DFT-HSE06 gives GeSi4C4Sn (Cm, No. 8) a density of electronic states g(E) within roughly 0.4 eV on either side of the Fermi level of 0.080 states/eV per atom.